PBE predicts that rutile HfO2 [P42/mnm] (remark: doubtful) has a mean nearest-neighbour distance of 2.095 Å.

MACE-MPA-0 (machine-learned potential) gives WNbCSi [R3m] a heat of formation of -0.20 eV atom⁻¹.